PBEsol run on orthorhombic Nb₆MoPd (Cmmm), P = 3 GPa finished: theoretical band gap = 0.00 eV
vdW-DF-cx run on trigonal W₂CrTe₄Se₂ (P3m1), magnetic ordering: ferromagnetic finished: theoretical band gap = 0.00 eV
HSE06 run on TiMnPtTl (F-43m) (remark: doubtful) finished: theoretical band gap = 0.00 eV
HSE06 run on triclinic MgIn₇La₄Pt₂Li₂ (P1), (001)-plane biaxial strain: -1.5%, cell clamped out of plane finished: theoretical band gap = 0.00 eV